First-principles data

hR24-WB3 (#166)
functional: r2SCAN+SOC
enthalpy of formation: -0.30 eV per atom